First-principles data

C7H10S2 (Fdd2) by HSE06 => calculated band gap 4.75 eV
NaNpTiO5 (No. 15) by r²SCAN => magnetic moment 0.25 μB/atom